Calculated properties

Within DFT (PBEsol), O solute diffusion along the fcc-Cu Σ7 (321)/[-111] symmetric tilt GB (remark: the same calculation in r2SCAN missed its lab check) is found to have an E_seg relative to the most stable bulk Cu site (negative = bound) of -0.96 eV.
Within r2SCAN meta-GGA, an Os-for-Ti substitution in rutile TiO2 (space group No. 136) (μ_tot(q = 0) = 2 μB, μ_tot(q = -1) = 1 μB) (remark: depends on the cell's size; the host also self-traps holes; such energies were too low in their lab check) is found to have a vertical emission energy for radiative hole capture at charge state -1 of 1.49 eV.
Within optB88-vdW//rev-vdW-DF2, the reaction CHNH2* → CHNH* + H* on Al-terminated NiAl(100) (remark: not checked against measurements) is found to have a reaction energy with each species adsorbed separately of -1.01 eV.
Within LC-ωPBE-D3(BJ)/SMD//B3LYP-D4, the aqueous cleavage of the Si-N bond of SiF3-NHSiH3 (a cluster model of silicon nitride) by HF2⁻ (6 further explicit waters, etchant at 1 mol/L, associative path) (remark: this method missed its lab check) is found to have a ΔG of the reactant complex vs. separated reactants (25 °C) of 30.2 kJ mol⁻¹, a free energy of intermediate 1 (adduct) at 25 °C with respect to the separated reactants of 2.2 kJ mol⁻¹, a free energy at 25 °C of the second activated complex (4 hydrogen transfers) relative to the sum of the individual reactant free energies of 5.3 kJ mol⁻¹, a G_rel of intermediate 2 (adduct, 25 °C, reference: reactants at infinite separation) of 0.9 kJ mol⁻¹, a free energy of the third transition state (2 hydrogen transfers) relative to the isolated reactants at 25 °C of 1.1 kJ mol⁻¹ and a Gibbs energy ΔG at 25 °C of the third intermediate (an adduct) referenced to infinitely separated reactants of -11.9 kJ mol⁻¹.
The band of the skeletal bend at CH bonded to two C and Ru (mixed with the antisymmetric Ru-C stretch of CH bonded to two C and Ru; the lower in wavenumber of 2 such; 2 modes per cell) at the reacting site before the step O-Ru(C5H5)* + H2O → O-Ru(OH)* + CpH (earlier: RuCp2 binds at O-H and loses Cp as CpH) on α-cristobalite SiO2(101) with 4.9 single silanols per nm² (1.6 nm² cell) was studied in DFT (PBEsol) (remark: such values missed their lab check in r2SCAN+rVV10), where its intensity-weighted band center in the harmonic approximation equals 567 cm-1.
An Al-for-In substitution paired with a W-for-In substitution in bixbyite In2O3 (space group No. 206) (ground-state configuration in each charge state) was studied in HSE06 hybrid DFT (remark: not checked against measurements), where its lowest eigenvalue of the elastic dipole tensor in charge state +3, with the Fermi level at the VBM (positive for lattice expansion) equals -11.8 eV, its P2 (principal elastic dipole components ordered P1 ≤ P2 ≤ P3, positive = expansive), q = +3, EF = E_VBM equals -10.6 eV and its P_max(q = +3, EF = E_VBM), largest eigenvalue of the elastic dipole tensor (positive = expansion) equals -10.0 eV.
Within r2SCAN meta-GGA, an Al-for-Zr substitution paired with a Ti-for-Hf substitution in HfZrO4 (space group No. 7) (ferroelectric orthorhombic phase with alternating (001) planes of Hf and Zr, q = -1) is found to have a Bader charge of one O atom 3.9 Å from the defect center (lower value of the 2 types at that distance) of -1.38 e, a Bader charge on a single O atom at 3.9 Å from the defect centre, the higher of 2 distinct values there of -1.31 e, a QTAIM charge of a single O atom 4.0 Å away from the defect centre of -1.30 e and a QTAIM charge of a single Hf atom 5.3 Å away from the defect centre of 2.65 e.
Within rev-vdW-DF2, chd* → cyclo[CH2CHCHCHCHCH]* + H* on the (110) facet of Mo precovered with 10.7 O per square nanometre (1.12 nm² cell, chd: 1,3-cyclohexadiene) (remark: the layer has a lower arrangement that the search missed; the layer rearranges into a higher form than its reference, and a lower one may exist) is found to have a r(C···H) of the scissile bond in the transition structure of 1.56 Å, a magnitude of the imaginary frequency at the transition state in the rigid-slab approximation of 694 cm-1, a net charge on the adsorbate at the saddle point (Bader partitioning) of -0.62 e and a zero-point vibrational energy correction to the forward reaction barrier of -0.14 eV.
An Y-for-La substitution in rhombohedral LaAlO3 was studied in r2SCAN meta-GGA (remark: this charge state isn't settled), where its nearest-neighbour Y–O distance, charge state +1 equals 2.38 Å and its Y displacement from the ideal lattice site, charge state +1 equals 0.16 Å.
Within HSE06 hybrid DFT, an O vacancy holding one H (charge 0; as H on metal; the missing O was bonded to 2 Ga and 1 Zn; nearest metals Ga at 1.8 Å, Ga at 1.9 Å, Zn at 3.3 Å, Ga at 3.3 Å and Ga at 3.3 Å) in amorphous Ga-Zn oxide (Ga:Zn = 2:1) (remark: not checked against measurements; a learned potential made the glass; the structure isn't a minimum in HSE06; it may ionize in a larger cell) is found to have an E(q) − [E(q+1) + E(q−1)]/2 (positive means charge state q is never stable) of 1.17 eV.
A substitutional In dopant paired with a substitutional Se dopant in Si (charge 0, spin 1/2, about C3v symmetry, nucleus: Si with 4 Si at 2.36 Å, 3.71 Å from the atom with the most spin, mean of 6 alike) was studied in HSE06 hybrid DFT (remark: probably depends on the cell's size; the isotropic part lacks core polarization), where its isotropic HFCC of ²⁹Si equals -17.1 MHz and its anisotropic ²⁹Si hyperfine constant b (A∥ = a + 2b) equals -0.86 MHz.
Within RPBE//rev-vdW-DF2, on-surface decomposition Co(CH3N(CH3)CH2CHN(CH3)CH3)* → Co* + CH3N(CH3)CH2CHN(CH3)CH3* over Co/Si-terminated CoSi2(110) is found to have an activation barrier relative to the adsorbed reactant of 0.04 eV.
Within r²SCAN+rVV10, B3-type AlN with cation-site occupancies of 8.33% B and 8.33% La (no applied stress, one SQS realization with cell contents Al40B4La4N48) is found to have an effective coordination of Al atoms of 3.9, a mean bond length at Al sites of 1.899 Å, an effective coordination of La atoms of 4.0, a mean bond length at La sites of 2.304 Å, an effective coordination of B atoms of 3.1 and a mean bond length at B sites of 1.565 Å.
Within r2SCAN meta-GGA, one impact of a neutral 25 eV Ar atom on TiN(111), with a full layer of NH in the places of the next N (incident along the normal, on a line that passes 1.44 Å from H 1.0 Å above the top and 1.54 Å from H 1.0 Å above the top, slab at 0 K, at the moment of the greatest force on the projectile) (remark: not checked against measurements; one trajectory, not a mean) is found to have a potential energy relative to the slab at rest and the projectile at infinity of 16.96 eV.
An In atom (bonded to 5 O; to 6 O without the defect; 3.40 Å from the defect) at interstitial H (charge -1; as H on metal; nearest metals In at 1.8 Å, In at 2.6 Å, In at 2.9 Å, In at 3.0 Å and In at 3.1 Å) in amorphous multicomponent oxide with In, Ga and Zn cations in a mole ratio of 10:1:1 was studied in r2SCAN meta-GGA (remark: such values missed their lab check, which had only other elements; a learned potential made the glass; the structure isn't a minimum in HSE06; usually not the lowest form at this charge), where its nuclear quadrupole interaction constant C_Q(¹¹⁵In) equals -198 MHz and its EFG asymmetry parameter η equals 0.88.
A substitutional Zr dopant in C (space group No. 227) (charge +1, spin 1/2, about Cs symmetry, nucleus: Zr with 12 C at 1.90 to 2.65 Å, part of the defect, 1.9 Å from the atom with the most spin) was studied in r²SCAN on HSE06 geometries, where its e²qQ/h (⁹¹Zr) equals 27.9 MHz and its integrated spin magnetization in the atom's Voronoi volume equals 0.155 electrons.
initially bare InP(110), after adsorbing 8.2 O per nm² (1.47 nm² cell) was studied in r²SCAN+rVV10 (remark: a rebuilt layer, which a real surface needn't reach), where its mean QTAIM (Bader) atomic charge in the starting surface, surface In subsequently bonded to 1 added O equals 0.89 e, its final-state mean Bader charge of surface indium bonded to 1 added O equals 1.09 e, its avg. In-P back bond length, surface before modification, intact bonds, surface In with 1 added O equals 2.535 Å and its mean In–P back-bond length after modification, intact back bonds of surface In bonded to 1 added O equals 2.551 Å.
Within LAK with a full core hole on r²SCAN geometries, an O atom (neighbours Zn at 1.97 Å (which has 4 O), In at 2.12 Å (6 O), In at 2.21 Å (6 O), In at 2.29 Å (3 O); 3.16 Å from the defect) at an O vacancy (charge 0; the missing O was bonded to 3 In; nearest metals In at 1.6 Å, In at 1.9 Å, In at 2.1 Å, In at 3.6 Å and In at 3.6 Å) in non-crystalline In-Zn oxide of metal composition In:Zn = 5:1 (1 eV smearing, energy calibration from the experimental ZnO peak position) (remark: not checked against measurements; a learned potential made the glass) is found to have a X-ray absorption cross section at the single peak of the oxygen K edge of 1.21 Mb.
Within r²SCAN+rVV10, lithium and phosphorus co-doped GaN, hexagonal BN-like polymorph with planarity enforced, 4.17% and 4.17% of cation sites respectively (no applied stress, one SQS realization with cell contents Ga44Li2P2N48) is found to have an effective coordination of Ga atoms of 3.6, a mean bond length at Ga sites of 1.932 Å, an effective coordination of Li atoms of 3.5, a mean bond length at Li sites of 1.986 Å, an effective coordination of P atoms of 3.3 and a mean bond length at P sites of 1.647 Å.
Within DD-r²SCAN, a Cr-for-La substitution in hexagonal La2O3 (space group No. 164) (spin state with total moment 4 μB for defect charge -1 and 5 μB for defect charge -2, metastable form of the defect at charge -1) (remark: one charge is never the lowest (negative U); the spin is unsure; such barriers missed their lab check, and real ones can be far lower) is found to have an electron capture barrier from Marcus theory (initial charge state -1) of 0.00 eV.
Within r2SCAN meta-GGA, H at an interstitial site paired with H at an interstitial site in GaP (charge 0, D2d symmetry, local vibrational mode: the 2nd highest of 3, mainly a rattling of the whole H2 molecule, 2-fold degenerate) is found to have an E_kin(atom)/E_kin(mode) for the other of the two H atoms in the defect of 0.49 and a fraction of the mode's kinetic energy on one of the two H atoms of the defect of 0.49.
As on Si's site next to vanadium (V, which isn't a vacancy) on Si's site in 4H-SiC (space group P63mc) (on the hexagonal site of Si and the quasi-cubic site of Si, net spin 1 μB at charge +1 and 2 μB at charge 0) was studied in DD-r²SCAN (remark: such values missed their lab check), where its vertical optical emission energy, conduction band to defect, charge +1 before capture equals 1.52 eV, its vertical electron photoionization energy of the defect in charge state 0 equals 2.27 eV, its vertical emission energy for radiative hole capture at charge state 0 equals 1.23 eV and its vertical valence-band-to-defect transition energy, initial charge +1 equals 1.98 eV.
HCOOH on Me-amd-precovered Ru(10-15) (2.4 Me-amd/nm²) (1.69 nm² cell, Me-amd: N,N'-dimethylacetamidinate) was studied in rev-vdW-DF2 (remark: this method missed its lab check on clean surfaces), where its surface binding energy of the adsorbate, Eb (negative if bound) equals -0.79 eV.
Within r²SCAN on HSE06 geometries, an In-for-Sn substitution paired with an In-for-Sn substitution in rutile SnO2 (space group No. 136) (charge +1, spin 3/2, about C1 symmetry, nucleus: O with 2 Sn at 2.16 to 2.18 Å and 1 In at 2.30 Å, 3.37 Å from the atom with the most spin) (remark: a lower, rearranged state exists; a state with opposed spins is lower; the ground state is unsure; in a test radical the isotropic part was over 25% off the all-electron value) is found to have an isotropic ¹⁷O hyperfine constant A_iso of -29.3 MHz and a ¹⁷O dipolar hyperfine coupling T (A∥ = a_iso + 2T) of -36.8 MHz.